Relaxed structures from a DFT study of interstitial Cu at the Cd core of the 30° Shockley partial in CdTe (F-43m)

They can include metastable forms and reference structures, such as a clean host or a free molecule. Learned potentials proposed many of the starting structures, and made any amorphous part.

The defect in the dipole's cell (Cd288CuTe288, charge +1), relaxed in r2SCAN:
577
Lattice="24.8616 -22.7179 1.0841 23.4425 22.7179 -1.3517 0 0 18.5481" pbc="T T T"
Cd 33.181 11.877 -0.666
Te 30.521 10.889 -0.551
Cd 17.101 11.742 -0.555
Te 17.129 14.611 -0.554
Te 27.889 7.089 -0.453
Cd 30.542 8.068 -0.527
Te 22.482 10.843 -0.489
Cd 25.158 11.801 -0.489
Te 25.175 14.64 -0.465
Cd 19.827 15.55 -0.475
Cd 27.854 15.614 -0.507
Cd 27.953 4.262 -0.354
Cd 22.49 7.997 -0.448
Te 19.873 18.402 -0.394
Te 27.896 18.446 -0.423
Cd 22.576 19.372 -0.375
Te 30.873 -0.504 -0.118
Cd 17.448 0.37 -0.052
Cd 25.51 0.474 -0.127
Cd 33.473 0.534 -0.099
Te 20.356 -4.252 0.13
Te 28.415 -4.263 0.082
Cd 23.01 -3.31 0.066
Te 36.542 -4.224 0.179
Cd 31.07 -3.327 0.173
Te 17.765 -8.035 0.345
Te 33.907 -7.985 0.252
Cd 36.688 -7.165 0.326
Cd 15.044 -3.246 0.345
Cd 12.418 -7.073 0.613
Cd 39.414 -3.382 0.592
Te 9.739 -8.03 0.73
Te 12.4 -4.279 0.69
Cd 7.136 -3.281 0.847
Te 39.567 -0.513 0.892
Te 47.583 -0.501 0.851
Cd 44.943 0.469 0.913
Te 7.232 -0.448 0.962
Cd 4.598 0.5 1.085
Te 4.871 3.336 1.325
Cd 7.594 4.252 1.334
Cd 39.956 4.385 1.321
Te 7.655 7.112 1.44
Te 39.929 7.182 1.405
Cd 37.223 0.773 1.572
Te 13.119 3.177 1.615
Te 37.252 3.52 1.641
Cd 10.372 7.974 1.551
Cd 34.538 8.14 1.628
Te 34.534 10.946 1.643
Cd 13.088 11.767 1.637
Te 15.765 7.03 1.733
Cd 15.778 4.159 1.784
Te 31.902 7.122 1.788
Cd 18.446 7.965 1.82
Te 18.449 10.827 1.772
Te 26.507 10.865 1.829
Cd 21.132 11.77 1.827
Cd 29.175 11.837 1.772
Te 21.158 14.62 1.844
Te 29.183 14.664 1.805
Te 21.267 3.299 1.938
Cd 31.932 4.307 1.875
Te 23.861 7.078 1.877
Cd 26.528 8.032 1.864
Cd 23.844 15.58 1.857
Te 23.893 18.422 1.937
Cd 26.582 19.401 1.903
Cd 13.596 0.302 1.988
Te 29.311 3.298 1.972
Cd 23.928 4.24 1.975
Te 26.872 -0.489 2.2
Te 34.866 -0.494 2.217
Cd 21.507 0.472 2.18
Cd 29.511 0.479 2.19
Te 18.873 -0.488 2.262
Cd 24.401 -18.446 2.439
Te 24.377 -4.258 2.39
Cd 27.035 -3.318 2.393
Te 21.712 -19.423 2.511
Te 24.471 -15.61 2.527
Cd 27.158 -14.664 2.502
Te 27.176 -11.817 2.525
Te 21.78 -8.03 2.544
Te 29.843 -8.038 2.507
Cd 24.446 -7.091 2.49
Te 32.481 -4.25 2.483
Cd 19.006 -3.31 2.456
Cd 35.166 -3.348 2.52
Cd 19.176 -14.615 2.62
Te 35.249 -11.853 2.624
Cd 21.82 -10.856 2.569
Cd 29.856 -10.891 2.56
Cd 32.505 -7.104 2.608
Te 16.371 -4.286 2.629
Te 19.146 -11.8 2.665
Te 37.955 -8.063 2.679
Cd 16.421 -7.094 2.672
Cd 13.774 -10.846 2.847
Cd 40.665 -7.173 2.848
Te 13.755 -8.039 2.914
Te 40.689 -4.303 2.933
Cd 43.417 -3.37 3.011
Cd 11.124 -3.279 3.036
Cd 8.413 -7.074 3.057
Te 8.44 -4.256 3.146
Te 43.583 -0.522 3.217
Cd 40.978 0.512 3.224
Te 11.188 -0.474 3.328
Cd 8.579 0.533 3.262
Te 3.263 -0.475 3.395
Cd 0.618 0.479 3.447
Te 41.181 3.312 3.62
Te 8.947 3.346 3.66
Cd 38.591 8.125 3.738
Cd 11.717 4.172 3.861
Te 11.701 7.047 3.89
Te 35.904 7.22 3.936
Cd 35.855 4.429 3.975
Cd 14.402 7.94 4.047
Te 14.412 10.822 3.972
Cd 33.181 11.88 3.971
Te 17.213 3.278 4.146
Cd 30.542 8.069 4.11
Te 22.483 10.847 4.149
Te 30.522 10.891 4.085
Cd 17.099 11.752 4.086
Cd 25.16 11.803 4.149
Te 17.13 14.617 4.088
Cd 27.855 15.615 4.13
Te 33.286 3.327 4.199
Cd 19.881 4.217 4.246
Te 19.82 7.065 4.153
Te 27.889 7.09 4.183
Cd 22.495 8.003 4.193
Te 25.176 14.642 4.172
Cd 19.826 15.552 4.164
Te 19.877 18.404 4.242
Te 27.897 18.447 4.211
Te 25.305 3.299 4.304
Cd 27.953 4.262 4.284
Cd 22.578 19.371 4.262
Te 14.904 -0.505 4.499
Te 22.874 -0.482 4.508
Te 30.871 -0.497 4.523
Cd 25.517 0.473 4.509
Cd 33.478 0.53 4.529
Cd 17.524 0.467 4.584
Cd 28.407 -18.449 4.733
Te 28.412 -4.264 4.719
Cd 23.019 -3.311 4.706
Te 25.708 -19.405 4.752
Cd 20.428 -18.435 4.836
Te 28.487 -15.602 4.817
Cd 25.828 -10.877 4.844
Te 25.802 -8.037 4.81
Cd 28.471 -7.106 4.822
Te 20.368 -4.262 4.774
Te 36.62 -4.209 4.837
Cd 31.073 -3.326 4.792
Te 20.469 -15.609 4.93
Cd 23.151 -14.651 4.85
Cd 31.188 -14.688 4.851
Te 23.151 -11.818 4.883
Te 31.21 -11.827 4.868
Te 33.915 -8.052 4.885
Cd 20.43 -7.085 4.868
Cd 15.028 -3.282 4.947
Cd 17.803 -10.857 4.993
Cd 33.901 -10.928 4.95
Te 17.77 -8.043 4.985
Cd 36.591 -7.092 4.974
Te 15.123 -11.786 5.153
Cd 12.421 -7.082 5.25
Te 12.396 -4.279 5.35
Cd 39.329 -3.37 5.253
Te 9.739 -8.026 5.369
Cd 7.14 -3.286 5.476
Te 39.586 -0.5 5.539
Te 47.579 -0.502 5.489
Cd 44.937 0.468 5.548
Te 7.248 -0.452 5.586
Cd 4.611 0.498 5.72
Cd 12.492 0.298 5.827
Te 4.88 3.331 5.961
Cd 7.609 4.239 5.994
Cd 39.956 4.382 5.955
Te 39.93 7.18 6.042
Te 7.66 7.097 6.086
Cd 37.232 0.771 6.206
Te 13.034 3.167 6.179
Cd 10.381 7.945 6.233
Te 37.252 3.521 6.277
Cd 34.538 8.141 6.264
Te 34.535 10.947 6.279
Cd 13.067 11.782 6.275
Cd 15.744 4.066 6.441
Te 15.741 6.967 6.373
Te 31.902 7.123 6.425
Te 18.438 10.808 6.408
Cd 29.175 11.835 6.409
Te 29.179 14.661 6.442
Cd 31.932 4.307 6.509
Te 23.866 7.078 6.515
Cd 18.411 7.941 6.46
Cd 26.531 8.031 6.502
Te 26.507 10.865 6.466
Cd 21.12 11.76 6.465
Te 21.155 14.613 6.482
Cd 23.84 15.576 6.494
Cd 26.585 19.397 6.54
Te 21.276 3.297 6.581
Te 29.31 3.299 6.611
Cd 23.936 4.24 6.614
Te 23.896 18.419 6.574
Te 26.873 -0.49 6.84
Te 34.873 -0.497 6.845
Cd 21.52 0.468 6.814
Cd 29.512 0.479 6.829
Te 18.886 -0.481 6.894
Te 24.38 -4.258 7.032
Cd 27.04 -3.321 7.03
Te 21.709 -19.423 7.146
Cd 24.397 -18.447 7.075
Cd 27.154 -14.663 7.136
Te 29.848 -8.04 7.135
Cd 24.447 -7.091 7.126
Te 32.497 -4.267 7.092
Cd 35.182 -3.361 7.119
Cd 18.993 -3.308 7.077
Te 24.468 -15.611 7.162
Te 27.172 -11.818 7.16
Cd 21.821 -10.856 7.207
Cd 29.854 -10.892 7.18
Te 21.781 -8.03 7.186
Cd 32.528 -7.129 7.188
Cd 19.177 -14.615 7.258
Te 35.25 -11.889 7.262
Te 19.147 -11.8 7.305
Te 37.948 -8.057 7.29
Cd 16.421 -7.079 7.301
Te 16.359 -4.275 7.261
Cd 13.774 -10.842 7.483
Cd 40.648 -7.16 7.483
Te 13.758 -8.036 7.553
Te 40.701 -4.292 7.554
Cd 43.42 -3.366 7.647
Cd 8.409 -7.074 7.698
Cd 11.085 -3.218 7.667
Te 8.425 -4.26 7.786
Te 43.59 -0.519 7.858
Cd 8.644 0.421 7.902
Cd 40.986 0.52 7.864
Te 3.267 -0.478 8.026
Cd 0.621 0.478 8.079
Te 11.235 -0.486 8.158
Te 8.93 3.278 8.31
Te 41.183 3.32 8.259
Cd 38.592 8.126 8.373
Cd 11.704 4.021 8.522
Te 11.712 6.943 8.542
Cd 35.856 4.431 8.608
Te 35.904 7.222 8.573
Te 14.405 10.812 8.599
Cd 33.181 11.877 8.608
Cd 14.381 7.931 8.668
Cd 30.542 8.068 8.747
Te 30.521 10.89 8.723
Cd 17.091 11.749 8.716
Te 17.125 14.615 8.717
Te 17.201 3.226 8.789
Te 33.287 3.328 8.834
Te 19.815 7.053 8.782
Te 27.89 7.089 8.823
Cd 22.489 7.998 8.825
Te 22.482 10.843 8.784
Cd 25.158 11.801 8.785
Te 25.175 14.64 8.809
Cd 19.82 15.551 8.798
Cd 27.854 15.614 8.767
Te 25.308 3.296 8.945
Cd 19.851 4.201 8.873
Cd 27.955 4.261 8.924
Te 19.881 18.403 8.877
Te 27.895 18.446 8.852
Cd 22.581 19.371 8.898
Te 14.864 -0.557 8.962
Cd 25.517 0.47 9.149
Cd 33.483 0.529 9.145
Te 22.872 -0.481 9.152
Te 30.879 -0.508 9.157
Cd 17.448 0.37 9.221
Cd 23.014 -3.311 9.344
Te 25.708 -19.406 9.387
Cd 28.407 -18.451 9.363
Te 25.805 -8.038 9.445
Cd 28.476 -7.11 9.443
Te 20.359 -4.252 9.407
Te 28.424 -4.266 9.355
Cd 31.093 -3.344 9.388
Cd 20.43 -18.434 9.474
Te 28.483 -15.604 9.451
Cd 23.153 -14.652 9.488
Cd 31.179 -14.68 9.479
Te 23.152 -11.818 9.521
Te 31.211 -11.822 9.495
Cd 25.829 -10.878 9.479
Te 33.92 -8.049 9.503
Cd 20.426 -7.075 9.504
Te 36.63 -4.213 9.458
Te 20.471 -15.608 9.568
Cd 33.907 -10.919 9.56
Cd 17.803 -10.85 9.629
Te 17.766 -8.035 9.619
Cd 36.603 -7.1 9.591
Cd 15.044 -3.247 9.619
Te 15.124 -11.784 9.789
Cd 12.418 -7.073 9.888
Cd 39.34 -3.38 9.871
Te 9.739 -8.03 10.005
Te 12.4 -4.279 9.964
Cd 7.136 -3.282 10.121
Te 47.586 -0.502 10.125
Te 39.591 -0.504 10.174
Te 7.231 -0.449 10.237
Cd 44.945 0.47 10.185
Cd 4.596 0.496 10.359
Te 4.869 3.331 10.598
Cd 7.593 4.244 10.609
Cd 39.956 4.386 10.593
Te 7.654 7.101 10.713
Te 39.93 7.184 10.679
Cd 37.242 0.771 10.837
Cd 10.373 7.96 10.82
Te 13.118 3.175 10.889
Te 37.253 3.521 10.912
Cd 34.539 8.14 10.901
Te 34.534 10.946 10.917
Cd 13.075 11.774 10.906
Te 15.765 7.029 11.003
Te 18.449 10.827 11.039
Cd 29.175 11.837 11.046
Cd 15.777 4.159 11.056
Cd 31.933 4.306 11.143
Te 31.902 7.122 11.062
Cd 18.444 7.967 11.092
Cd 26.527 8.032 11.138
Te 26.507 10.866 11.103
Cd 21.131 11.771 11.099
Te 21.158 14.621 11.115
Te 29.182 14.664 11.079
Cd 23.844 15.581 11.13
Te 21.266 3.299 11.211
Te 29.314 3.292 11.249
Cd 23.927 4.241 11.247
Te 23.861 7.079 11.151
Te 23.893 18.423 11.214
Cd 26.582 19.401 11.179
Cd 13.596 0.301 11.262
Te 18.873 -0.488 11.535
Te 26.881 -0.494 11.478
Te 34.877 -0.493 11.474
Cd 21.506 0.473 11.452
Cd 29.522 0.471 11.459
Cd 24.4 -18.447 11.713
Te 24.388 -4.258 11.668
Te 32.522 -4.287 11.706
Cd 35.201 -3.35 11.726
Cd 19.006 -3.31 11.73
Cd 27.051 -3.325 11.663
Te 21.712 -19.422 11.784
Te 24.469 -15.611 11.8
Cd 27.156 -14.666 11.772
Te 27.172 -11.82 11.797
Cd 21.821 -10.855 11.842
Cd 29.855 -10.9 11.805
Te 21.781 -8.029 11.818
Te 29.847 -8.046 11.767
Cd 32.529 -7.155 11.8
Cd 24.448 -7.092 11.759
Cd 19.177 -14.614 11.894
Te 35.252 -11.882 11.878
Te 19.146 -11.799 11.939
Te 37.95 -8.062 11.921
Cd 16.421 -7.094 11.946
Te 16.371 -4.286 11.903
Cd 13.774 -10.846 12.121
Cd 40.651 -7.163 12.115
Te 13.755 -8.039 12.188
Te 40.706 -4.294 12.184
Cd 8.413 -7.074 12.332
Cd 43.424 -3.367 12.28
Cd 11.123 -3.278 12.31
Te 8.439 -4.256 12.421
Te 43.594 -0.519 12.493
Cd 8.578 0.532 12.537
Cd 40.991 0.522 12.491
Te 11.188 -0.474 12.602
Te 3.264 -0.475 12.671
Cd 0.618 0.478 12.721
Te 8.947 3.344 12.937
Te 41.183 3.32 12.896
Cd 38.593 8.125 13.011
Cd 11.719 4.166 13.137
Cd 35.858 4.431 13.242
Te 11.705 7.04 13.163
Te 35.905 7.221 13.21
Te 14.418 10.818 13.234
Cd 33.181 11.879 13.245
Cd 14.405 7.936 13.318
Te 17.133 14.617 13.349
Te 17.212 3.278 13.419
Te 19.819 7.066 13.425
Cd 30.543 8.068 13.383
Te 22.482 10.848 13.422
Te 30.522 10.89 13.36
Cd 17.104 11.751 13.354
Cd 25.159 11.804 13.423
Te 25.175 14.642 13.446
Cd 19.828 15.553 13.436
Cd 27.854 15.615 13.404
Te 33.288 3.331 13.471
Cd 19.879 4.218 13.519
Te 27.89 7.09 13.457
Cd 22.494 8.004 13.465
Te 19.875 18.405 13.519
Te 27.896 18.448 13.486
Cd 22.577 19.372 13.54
Te 25.305 3.3 13.577
Cd 27.953 4.262 13.554
Te 14.903 -0.505 13.774
Te 22.872 -0.482 13.78
Te 30.89 -0.503 13.806
Cd 25.514 0.475 13.775
Cd 33.495 0.536 13.77
Cd 31.074 -3.334 13.924
Cd 17.523 0.467 13.857
Te 25.708 -19.406 14.027
Cd 28.407 -18.45 14.005
Te 20.37 -4.261 14.047
Te 28.427 -4.274 14.006
Cd 23.019 -3.309 13.977
Cd 20.431 -18.433 14.111
Te 28.487 -15.603 14.089
Cd 23.152 -14.651 14.123
Cd 31.188 -14.691 14.118
Te 31.208 -11.829 14.128
Cd 25.827 -10.879 14.113
Te 33.929 -8.069 14.121
Te 25.801 -8.038 14.082
Cd 20.431 -7.084 14.141
Cd 28.473 -7.121 14.069
Te 36.636 -4.215 14.074
Te 20.47 -15.607 14.205
Te 23.151 -11.817 14.158
Cd 33.905 -10.95 14.183
Cd 36.608 -7.102 14.215
Cd 15.027 -3.283 14.221
Cd 17.804 -10.856 14.267
Te 17.771 -8.042 14.26
Te 15.124 -11.785 14.427
Cd 12.42 -7.083 14.524
Cd 39.344 -3.368 14.488
Te 9.739 -8.027 14.643
Te 12.395 -4.279 14.624
Cd 7.139 -3.286 14.75
Te 39.596 -0.502 14.806
Te 47.581 -0.501 14.766
Cd 44.94 0.469 14.824
Te 7.247 -0.451 14.861
Cd 4.611 0.501 14.995
Cd 12.492 0.298 15.102
Te 4.881 3.335 15.235
Cd 39.957 4.384 15.231
Cd 7.61 4.244 15.268
Te 39.931 7.182 15.317
Te 7.66 7.106 15.361
Cd 37.253 0.776 15.473
Te 13.034 3.167 15.458
Te 37.252 3.524 15.55
Cd 10.385 7.936 15.503
Cd 34.538 8.14 15.538
Cd 13.097 11.766 15.545
Te 15.742 6.966 15.646
Te 34.534 10.946 15.554
Cd 15.746 4.064 15.716
Te 31.902 7.121 15.699
Cd 18.413 7.94 15.734
Te 18.44 10.807 15.68
Te 26.507 10.865 15.739
Cd 21.122 11.76 15.739
Cd 29.175 11.835 15.683
Te 29.18 14.661 15.716
Cd 31.932 4.305 15.783
Te 23.865 7.079 15.788
Cd 26.531 8.032 15.774
Te 21.155 14.612 15.754
Cd 23.841 15.577 15.769
Cd 26.585 19.399 15.816
Te 21.274 3.299 15.854
Te 29.311 3.296 15.882
Cd 23.934 4.242 15.886
Te 23.894 18.419 15.85
Te 26.868 -0.485 16.111
Te 34.873 -0.461 16.125
Cd 21.517 0.47 16.086
Cd 29.506 0.478 16.101
Te 18.884 -0.481 16.167
Te 24.382 -4.257 16.303
Cd 18.99 -3.307 16.349
Cd 27.038 -3.311 16.307
Cd 35.213 -3.281 16.293
Te 21.709 -19.423 16.422
Cd 24.398 -18.448 16.35
Te 24.468 -15.611 16.437
Cd 27.154 -14.667 16.408
Te 27.169 -11.82 16.434
Cd 29.851 -10.906 16.433
Te 29.817 -8.048 16.415
Cd 32.484 -7.213 16.371
Cd 24.448 -7.09 16.4
Te 32.52 -4.291 16.423
Cd 19.179 -14.614 16.533
Te 35.269 -11.885 16.508
Cd 21.822 -10.855 16.481
Te 37.96 -8.068 16.542
Te 21.782 -8.029 16.46
Te 16.358 -4.275 16.534
Te 19.148 -11.799 16.579
Cd 16.421 -7.079 16.575
Cd 13.774 -10.843 16.757
Te 13.757 -8.036 16.826
Cd 40.668 -7.18 16.753
Te 40.687 -4.306 16.81
Cd 43.417 -3.369 16.922
Cd 11.085 -3.217 16.941
Cd 8.409 -7.074 16.972
Te 8.425 -4.26 17.06
Te 43.587 -0.522 17.133
Cd 40.985 0.517 17.137
Cd 8.645 0.425 17.176
Te 3.268 -0.476 17.301
Te 11.234 -0.485 17.433
Cd 0.623 0.481 17.356
Te 41.181 3.315 17.535
Te 8.93 3.283 17.584
Cd 38.592 8.126 17.648
Cd 11.703 4.025 17.798
Te 11.71 6.951 17.821
Te 35.904 7.22 17.847
Cu 34.351 -5.564 17.891
Cd 35.856 4.43 17.884
Cd 14.385 7.923 17.944
Te 14.412 10.808 17.877
Te 17.201 3.226 18.065
Te 33.286 3.328 18.111
Cd 19.852 4.201 18.149
Te 19.816 7.053 18.057
Te 14.864 -0.556 18.236
Te 25.306 3.299 18.216
Te 22.867 -0.481 18.423
Cd 28.411 -18.445 18.638
Te 25.711 -19.403 18.662
Cd 20.429 -18.435 18.75
Te 28.488 -15.595 18.725
Te 25.803 -8.038 18.721
Cd 28.468 -7.103 18.743
Te 20.471 -15.61 18.842
Cd 23.153 -14.652 18.762
Cd 31.183 -14.669 18.755
Te 23.154 -11.818 18.795
Te 31.203 -11.797 18.772
Cd 33.922 -11.038 18.815
Cd 25.83 -10.878 18.756
Cd 20.425 -7.075 18.779
Cd 17.802 -10.85 18.903
Te 15.123 -11.784 19.063
